Computed values

Within MS-PBEl, W2ReMoSn2 (Cmcm) is found to have a DOS within ~0.4 eV of E_F of 0.428 states/eV per atom.
Within r²SCAN, LaPtSiGe (Amm2) is found to have a DOS within ~0.4 eV of E_F of 0.337 states/eV per atom and an E_mix (ref. LaPtSi2 and LaPtGe2, both Cmcm) of 9.534 meV per atom.
Manganese at the scandium position (MnSc) in thortveitite-type Sc2Si2O7 (1/6 substitution) was studied in GGA-PBEsol, where its net spin magnetisation per cell equals 4 Bohr magnetons and its max. atomic spin moment m_s equals 3.635 Bohr magnetons.
LaUAs2 (P4/mmm) was studied in SevenNet-0 (machine-learned potential), where its atomic volume equals 26.9 A^3/atom.
Yttrium at the strontium position (YSr) in SrSnO3 (Imma) (1/6 substitution) was studied in GGA-PBEsol, where its calculated widest DOS gap near the Fermi level E_F equals 1.818 eV and its calculated highest occupied to lowest unoccupied eigenvalue gap equals 0.000 eV. As measured, SrSnO3 (Pnma) has an optical gap of 3.88 eV (298 K, direct allowed transition, undoped, UV-visible absorption).
A slab model of the (100) surface of Ba2Ag (roughly 12 angstroms thick) was studied in TM, where its work function equals 2.74 eV.
Within HSEsol, Ni3Pt5Si4 (I-42m) is found to have an atomic volume of 13.9 A^3/atom.
ScPd5Zn4 (P4/mmm) was studied in AM05, where its DOS within ~0.2 eV of E_F equals 0.330 states/eV per atom.
The (100) face of ZrIrPtZn (I-4m2) (8.2 Å slab) was studied in BLYP, where its work function equals 3.38 eV.
Within GGA-PBEsol, gallium at the tin position (GaSn) (11-fold site) in Sr3Sn5 (Cmcm) (1/20 substitution) is found to have a DOS within ~0.4 eV of E_F of 0.407 states/eV per atom.
The (100) surface of Rb2MgCl2I2 (I4/mmm) (7.6 Å film) was studied in r2SCAN+rVV10, where its ionization potential equals 5.45 eV.
The (100) face of CrRu2 (C2/m) (9.3 Å slab) was studied in HSEsol, where its DOS within ~0.2 eV of E_F equals 0.762 states/eV per atom.